Calculated properties

Within DFT (PBE), Cs3RbCl4 in Cmmm (Cmmm order with 42% unlike pairs) is found to have an energy relative to the Cmmm order with 33% unlike pairs of 0.639 meV/atom.